Task: estimate the HSE result for an O-for-N substitution at a dangling-bond N back-bonded to two Si, near the Si3N4/GaN interface on the polar faces (a-Si3N4/GaN(000-1) N-face, interface 2, 2.5 Å into the a-Si3N4) (remark: one site in one model; this method missed its lab check).
Answer: isotropic O-17 hyperfine coupling constant of the atom with the largest spin density, charge state +1 -65.5 MHz

Task: estimate the HSE result for interstitial O near the a-Al2O3/a-InGaZnO4 interface (site in a-InGaZnO4 at 4.4 Å from interface no. 1, bound to 2 O in the +2 state and to 2 Ga plus 1 Zn in the -2 state) (remark: one site in one model; the defect moves or rebonds away from this site; this method missed its lab check).
Answer: isotropic O-17 hyperfine coupling constant of the atom with the largest spin density, charge state -1 -99.0 MHz

Q: What does HSE give for interstitial oxygen close to the interface of o-Hf0.5Zr0.5O2(100) with amorphous Al2O3 (0.6 Å into the orthorhombic Hf0.5Zr0.5O2 from interface 1, bonded to 1 Al + 1 Hf + 1 O + 1 Zr at charge +2, bonded to 1 Al + 1 Hf + 1 Zr at charge -2) (remark: one site in one model; the defect moves or rebonds away from this site; this method missed its lab check)?
A: The isotropic O-17 hyperfine coupling constant of the atom with the largest spin density, charge state -1 is -41.5 MHz.

Task: estimate the HSE result for a vacant Si site with added H near the interface between amorphous SiO2 and the amorphous InGaZnO4 beneath it (1.8 Å into the a-SiO2 from interface 1) (remark: one site in one model; the passivant doesn't stay bonded at the defect; the defect moves or rebonds away from this site; this method missed its lab check).
Answer: isotropic O-17 hyperfine coupling constant of the atom with the largest spin density, charge state -2 -45.4 MHz

Task: estimate the HSE result for interstitial O near the interface of amorphous Al2O3 on amorphous SiO2 (5.5 Å into the amorphous Al2O3 from interface 2, bonded to 1 O at charge +2, bonded to 2 Al at charge -2) (remark: one site in one model; the defect moves or rebonds away from this site; its depth differs with its charge; this method missed its lab check).
Answer: isotropic O-17 hyperfine coupling constant of the atom with the largest spin density, charge state -1 -51.5 MHz